r2SCAN+U run on VSiF6 (R-3), (01-12) surface, F termination above 2 F finished: outward displacement of the outermost F atoms relative to the slab centre = -0.04 Å
r2SCAN meta-GGA run on MnTa4S8 (P63/mmc), (10-10) surface, ending in Ta over 2 S finished: outward displacement of the outermost Ta atoms relative to the slab centre = -0.31 Å
r2SCAN+rVV10 run on Rb3BP2 (C2/c), (110) surface, RbP termination above Rb finished: outward displacement of the outermost P atoms relative to the slab centre = -0.32 Å, outward displacement of the outermost Rb atoms relative to the slab centre = 0.10 Å
r2SCAN meta-GGA run on YNiAl intermetallic (P-62m), (10-10) surface, Y termination above Ni finished: outward displacement of the outermost Y atoms relative to the slab centre = -0.17 Å
r2SCAN meta-GGA run on Ca3SiO (Imma), (110) surface, half a plane of CaSi termination above Ca finished: outward displacement of the outermost Ca atoms relative to the slab centre = -0.16 Å, outward displacement of the outermost Si atoms relative to the slab centre = -0.11 Å
r2SCAN meta-GGA run on zirconium chromium silicide Zr2Cr4Si5 (Ibam), (010) surface, Si termination above Cr finished: outward displacement of the outermost Si atoms relative to the slab centre = -0.01 Å
r2SCAN meta-GGA run on naldrettite (Pd2Sb), (130) surface, Pd termination above Sb, Sb, Pd and Pd finished: outward displacement of the outermost Pd atoms relative to the slab centre = -0.42 Å
r2SCAN meta-GGA run on Mg2RuH6 (Fm-3m), (331) surface, ending in 2 H (out of MgH3) over MgH (out of MgH3) and Ru finished: outward displacement of the outermost H atoms relative to the slab centre = -0.02 Å
r2SCAN meta-GGA run on lanthanum magnesium aluminum sulfide La3MgAlS7 (P63), (11-20) surface, La termination above LaS2 finished: outward displacement of the outermost La atoms relative to the slab centre = -0.39 Å
r2SCAN meta-GGA run on bismuth magnesium vanadium oxide BiMg2VO6 (Cmcm), (010) surface, half a plane of O termination above BiMg2 finished: outward displacement of the outermost O atoms relative to the slab centre = 0.36 Å
r2SCAN+rVV10 run on lanthanum yttrium hafnium arsenide La2YHfAs4 (P2/m), (111) surface, As termination above La2YHfAs2 finished: outward displacement of the outermost As atoms relative to the slab centre = 0.00 Å
r2SCAN meta-GGA run on calcium cadmium phosphide CaCd2P2 (P-3m1), (10-10) surface, half a plane of Ca termination above CdP finished: outward displacement of the outermost Ca atoms relative to the slab centre = -0.38 Å
r2SCAN meta-GGA run on copper magnesium oxide Cu2Mg7O9 (P-1), (023) surface, Cu2Mg7O9 termination above Cu2Mg7O9 finished: outward displacement of the outermost Mg atoms relative to the slab centre = -0.02 Å, outward displacement of the outermost O atoms relative to the slab centre = 0.05 Å, outward displacement of the outermost Cu atoms relative to the slab centre = 0.11 Å
r2SCAN meta-GGA run on Zr2Co intermetallic (I4/mcm), (110) surface, half a plane of Zr termination above Zr finished: outward displacement of the outermost Zr atoms relative to the slab centre = -0.36 Å
r2SCAN meta-GGA run on NiAs-type IrSb, (10-11) surface, half a plane of Ir termination above Sb finished: outward displacement of the outermost Ir atoms relative to the slab centre = -2.40 Å
r2SCAN+U run on AgNiF3 (Cmcm), (130) surface, ending in Ag over F finished: outward displacement of the outermost Ag atoms relative to the slab centre = -0.17 Å
r2SCAN meta-GGA run on Ca4GeN4 (P-1), (-113) surface, CaN termination above Ca3GeN3 finished: outward displacement of the outermost Ca atoms relative to the slab centre = -0.27 Å, outward displacement of the outermost N atoms relative to the slab centre = -0.34 Å
r2SCAN meta-GGA run on Ba5V3O12F (P63/m), (10-11) surface, ending in half a plane of O over Ba, half a plane of O and O finished: outward displacement of the outermost O atoms relative to the slab centre = -0.10 Å
r2SCAN+rVV10 run on ZrSeS2 (P21/m), (102) surface, half a plane of S termination above half a plane of S, Zr, half a plane of S, Se, Se, half a plane of S and Zr finished: outward displacement of the outermost S atoms relative to the slab centre = -0.24 Å
r2SCAN meta-GGA run on cobalt boride Co2B (I4/mcm), (211) surface, B termination above Co finished: outward displacement of the outermost B atoms relative to the slab centre = -0.16 Å
r2SCAN meta-GGA run on CaMg2Pt intermetallic (Pnma), (100) surface, 2 Mg termination above Pt finished: outward displacement of the outermost Mg atoms relative to the slab centre = -0.02 Å
r2SCAN meta-GGA run on LaNiSn2 intermetallic (Cmcm), (010) surface, Sn termination above La finished: outward displacement of the outermost Sn atoms relative to the slab centre = -0.08 Å
r2SCAN+rVV10 run on barium scandium bismuth sulfide Ba2Sc2Bi2S (I4/mmm), (103) surface, half a plane of ScS termination above Bi finished: outward displacement of the outermost Sc atoms relative to the slab centre = -0.27 Å, outward displacement of the outermost S atoms relative to the slab centre = 0.09 Å
r2SCAN+rVV10 run on InSbSe2 (R-3m), (10-11) surface, half a plane of In termination above Se finished: outward displacement of the outermost In atoms relative to the slab centre = -0.04 Å